Simulation summary

r2SCAN gives YScNi<sub>2</sub>Zn in Imm2 a Zn NQCC (absolute value) of 23.6 MHz and a position of the highest-frequency peak in the zinc NQR spectrum of 6.70 MHz.